Calculated properties

According to r2SCAN+rVV10, Re on As's site in alpha-As2Te3 [C2/m] (on the 4i site with 6 Te neighbours at a mean 2.87 Å) (remark: this charge state isn't settled) has a Re–As nearest-neighbour bond length for charge -2 of 2.44 Å and an off-center displacement of Re (charge state -2) of 0.57 Å. At the level of a mean-field microkinetic model on r2SCAN+rVV10//rev-vdW-DF2 (worse than guessing on published processes), thermal Ir ALD on Ir(100) using (MeCp)Ir(CHD) followed by H2 (doses: 10 Pa for 2 s then 100 Pa for 10 s, with 5 s purges, chd: 1,3-cyclohexadiene) (remark: this model missed its lab check; the precursor already loosens a ligand as it lands; the model has no sink for the precursor's carbon, so any that stays limits growth; self-limited growth) shows a net Ir growth per cycle at 300 °C of 1.2 atoms/nm² and a net Ir growth per cycle at 400 °C of 2.0 atoms/nm². According to rev-vdW-DF2, bilayer WSSe along the AbA BcB → AbA CaC sliding path (bottom layer S-W-Se, top layer Se-W-S, read upward) (+2% equibiaxial strain, bottom-up stacking notation, uppercase anions) (remark: the same calculation in r2SCAN+rVV10 missed its lab check; sensitive to the choice of valence shells) has a shear domain wall width (Frenkel-Kontorova model) of 3.99 nm. At the rev-vdW-DF2 on r2SCAN+rVV10 geometries level, the reaction S-S + HBr → S-Br + H-S of one molecule with one S-S bond in GeS2 in non-crystalline form (at one 2.06 Å bond picked as typical, with the attacked S bonded to 2 S, and the leaving S to 1 S and 1 Ge at an angle of 96° to the bond) (remark: not checked against measurements; a learned potential made the glass) shows a ΔE(free molecule + empty glass → pre-reaction complex) of -0.08 eV. According to LAK on r2SCAN geometries, an O atom (bonded to 1 In and 3 Zn; 3.46 Å from the defect) at an O vacancy holding two H (charge 0; as two H on metals; the missing O was bonded to 1 Ga and 3 Zn; nearest metals Zn at 1.9 Å, Zn at 2.0 Å, Zn at 2.5 Å, Ga at 3.2 Å and Zn at 3.3 Å) in amorphous mixed oxide of indium, gallium and zinc in the atomic proportions 2:1:3 (remark: such values missed their lab check; a learned potential made the glass) has an electric quadrupole coupling constant C_Q of the O-17 nucleus of 1.19 MHz. At the hybrid DFT (HSE06) level, a complex of an O vacancy and 2 substitutional La (replacing 2 neighboring Hf) close to the amorphous HfO2/amorphous SiO2 interface (5.5 Å deep in a-HfO2, measured from interface 1) (remark: one site in one model) shows a net spin moment, q = -2 of 0.00 Bohr magnetons. At the rev-vdW-DF2 level, the band of the antisymmetric Si-O stretch of O bonded to C and Si (mixed with the skeletal bend at Si bonded to C and three O; 2 modes per cell) at the reacting site after the step O-H* + Si(nPr)(OMe)3 → O-Si(nPr)(OMe)2* + MeOH on alpha-cristobalite SiO2 (101) surface carrying 4.9 × 10¹⁴ single silanols/cm² (1.6 nm² surface cell) (remark: not checked against measurements; the product may have lower forms) shows a surface-normal component of the infrared intensity per cell of 2.1 km/mol. According to HISS, Pt on Zr's site in monoclinic ZrO2 [P21/c] (net spin 1 μB at charge -3 and 0 μB at charge -4, in a metastable form at charge -4) (remark: one charge is never the lowest (negative U); it has rearranged away from the named sites; a lower electronic state was found; the host also self-traps holes; such values missed their lab check) has an emission linewidth at 0 K for hole capture by the -4 charge state of 0.49 eV. At the r2SCAN+rVV10 level, an adsorbed W monomer on compressively strained Cu(110) (3%, biaxial) (remark: the adatom is metastable, as it's lower once it enters or rearranges the surface; the adatom is partly embedded, or the surface buckles under it) shows an energy change on swapping places with a surface atom of -0.229 eV. At the hybrid DFT (HSE06) level, near-interfacial O_i defect in an a-HfO2/a-InGaZn4O7 stack (depth 0.3 Å in amorphous HfO2 measured from interface 2, 1 O bonds in the +2 charge state, 1 Hf + 1 In + 1 Zn bonds in the -2 charge state) (remark: one site in one model; a metastable level; includes a wider rearrangement of the stack; the defect moves or rebonds away from this site; not converged with the cell's size; this method missed its lab check) shows a (0/-1) charge transition level above the a-InGaZn4O7 VBM of 2.33 eV, an EC − Et (0/-1, a-InGaZn4O7) of 0.14 eV, a (0/-1) charge transition level above the a-HfO2 VBM of 2.34 eV and an EC − Et (0/-1, a-HfO2) of 3.21 eV. According to ωB97X-D3(BJ), gaseous NbF4(NEtMe)⁻ (doublet, anion of: (ethylmethylamido)tetrafluoroniobium) has a shortest centre–ligand Nb–F bond distance of 1.918 Å, a max. central atom-ligand distance d(Nb-F) of 2.001 Å, a Nb–N interatomic distance of 1.985 Å, a smallest fluorine–niobium–fluorine angle of 89 °, a θ_max(F–Nb–F) of 176 ° and a min ∠F-Nb-N of 91 °. According to DD-r2SCAN, substitutional Se on the O site in cubic indium oxide (total magnetic moment 1 μB for q = +5 and 0 μB for q = +4) (remark: it has rearranged away from the named sites; one charge is never the lowest (negative U); an unsure charge correction; such values missed their lab check) has a ΔE_rel at q = +5, initial geometry q = +4 of 0.97 eV, a Huang–Rhys factor S for relaxation in charge state +5 from the geometry of charge state +4 of 36, an effective vibrational energy ħΩ of the charge +5 state along the +5/+4 configuration coordinate of 23 meV, a ΔE_rel at q = +4, initial geometry q = +5 of 1.05 eV, a Huang–Rhys factor S for relaxation in charge state +4 from the geometry of charge state +5 of 40 and an effective vibrational energy ħΩ of the charge +4 state along the +5/+4 configuration coordinate of 22 meV. According to hybrid DFT (HSE06), Mg,Ta-codoped polar orthorhombic ZrO2 (Pca2₁) with 6.25% Mg and 12.5% Ta on the cation sites (at zero stress, single quasirandom Zr26Ta4Mg2O64 supercell without domain walls, tensor axes: 1 long axis, 3 along P (P = 0 in fluorite)) (remark: not checked against measurements) has an elastic stiffness coefficient c11 (Voigt notation) of 297 GPa, an elastic stiffness coefficient c22 (Voigt notation) of 385 GPa, an elastic stiffness coefficient c33 (Voigt notation) of 381 GPa, an elastic stiffness coefficient c23 (Voigt notation) of 121 GPa, an elastic stiffness coefficient c13 (Voigt notation) of 76 GPa and an elastic stiffness coefficient c12 (Voigt notation) of 112 GPa. According to RPBE//r2SCAN+rVV10, the etch step (*Ge)(*Si)GeCl2 → the surface without it + GeCl2(g) (GeCl2 leaving; once the site has reacted with 1 HCl) on (2×1) Si0.5Ge0.5(100) with one chlorine atom chemisorbed on each atom of the surface dimers (at the Ge that starts bonded to Cl at 2.17, Cl at 2.18, Si at 2.41 and Ge at 2.45 Å, whose 2.41 Å bond breaks, whose 2.45 Å bond breaks, 1.22 nm² cell) (remark: not checked against measurements; includes the strain of a crowded layer; one random arrangement of the alloy) has a reaction energy with the products still on the surface, before desorption of 0.40 eV. At the r2SCAN + T-matrix and Boltzmann transport level, substitutional Pb on the Ga site in β-gallium oxide (octahedrally coordinated Ga site, q = +1, defect density 1e20 cm⁻³, without phonon-carrier scattering, orientation-averaged) (remark: this method missed its lab check on dopants that give free carriers; the defect's scattering is probably a little low) shows a lattice thermal conductivity (T = 300 K, boundary mean free path Λb = 20 nm) of 5.27 W m⁻¹ K⁻¹, a lattice thermal conductivity (T = 300 K, boundary mean free path Λb = 100 nm) of 7.87 W m⁻¹ K⁻¹ and a lattice thermal conductivity (T = 300 K, boundary mean free path Λb = 1000 nm) of 11.4 W m⁻¹ K⁻¹. At the HSE06 on r2SCAN geometries level, an O atom (bonded to 1 In, 1 Ga and 1 Zn at 1.84 to 2.13 Å) in amorphous mixed oxide of indium, gallium and zinc in the atomic proportions 3:2:1 (undefected host, quenched structure no. 4) (remark: such values missed their lab check; a learned potential made the glass) shows an electric quadrupole coupling constant C_Q of the O-17 nucleus of 4.54 MHz. According to r2SCAN+rVV10, the reaction GeH3* → GeH2* + H* (decomposition of an adsorbed fragment; the group's H moves to a surface Si atom that is two bonds from its site, and its Ge atom bonds to a surface Si atom that is bonded to its site) at two neighbouring rebonded atoms at a step's foot (Si-GeH3 and Si-H) on otherwise clean Si(001)-(2×1) with rebonded SB step edges (4.73 nm² supercell) (remark: a bare dimer is flat rather than buckled in some state; its electronic state is in doubt; the steps were kept buckled, though a level form with spins is lower in some methods) has a zero-point energy difference between transition state and initial state of -0.11 eV and a zero-point vibrational energy (ZPVE) correction to the reaction energy of 0.02 eV. At the binary-encounter-Bethe (BEB) theory on G0W0 levels//ωB97X-D3(BJ) level, gaseous LaBr2 (name: lanthanum dibromide) (remark: not checked against measurements) shows a rate coefficient for ionization by electron impact (Maxwell–Boltzmann distribution, k_BT_e = 2 eV) of 2.1e-15 m³/s, a rate coefficient for ionization by electron impact (Maxwell–Boltzmann distribution, k_BT_e = 3 eV) of 1e-14 m³/s, a rate coefficient for ionization by electron impact (Maxwell–Boltzmann distribution, k_BT_e = 5 eV) of 4.3e-14 m³/s and a rate coefficient for ionization by electron impact (Maxwell–Boltzmann distribution, k_BT_e = 10 eV) of 1.6e-13 m³/s. At the DD-PBE0 on r2SCAN geometries level, an additional indium atom in the amorphous La2O3 matrix (charge state q = +3, electron chemical potential at midgap, average over the cells' most stable sites) (remark: not checked against measurements; a learned potential made the glass; the glass settled further in some cells) shows an E_sol (ref. free In atom) of -2.51 eV. At the r2SCAN+rVV10 on r2SCAN geometries level, an additional nickel atom in the amorphous TiSi2O6 matrix (Fermi energy at midgap) (remark: not checked against measurements; a learned potential made the glass) shows an energetically favoured charge state of 2 e. At the hybrid DFT (HSE06) level, a Ga dangling bond (backed by three N) with Ge in place of the Ga near the interface of Si3N4 on the polar faces of Al0.25Ga0.75N (0.6 Å into the Al0.25Ga0.75N from interface 1, the metal face, (0001), of Al0.25Ga0.75N against Si3N4) (remark: one site in one model; one charge is only metastable; the carrier is trapped on other atoms nearby; this method missed its lab check) shows a Fermi level position above the Al0.25Ga0.75N VBM where the stable charge state changes between 0 and -1 of 4.03 eV and a Fermi level position above the Al0.25Ga0.75N VBM where the stable charge state changes between -1 and -2 of 4.19 eV. At the RPBE//rev-vdW-DF2 level, the reaction AlHCl* → AlH* + Cl* on Al-terminated Ni2Al3(10-11) (remark: this method puts whole depositions too far uphill) shows a reaction energy E_rxn, non-interacting separate adsorbates of -0.19 eV. According to RPBE on rescaled r2SCAN geometries, an unsupported nanowire of diameter 0.44 nm with its axis along [110], made of Os2Al3 [I4/mmm] (5 atoms/cell, cell formula Al3Os2) (remark: partly reconstructed from the ideal cut) has a DOS at EF of 0.401 states/(eV atom). According to DFT (r2SCAN), the P-4m2 phase of GaAlAs2 in which zinc substitutes for 12.5% of the gallium atoms (1.4×10²¹ dopants per cm³) (ordered alloy, periodic dopants in charge state q = 0, undoped lattice parameters from r2SCAN, w/o SOC) (remark: the same calculation in HSE06 missed its lab check) has an energy upshift ΔE of the fundamental absorption edge of 0.405 eV, a hole optical effective mass of 0.516 mₑ and an unscreened plasma frequency of 1.91 eV.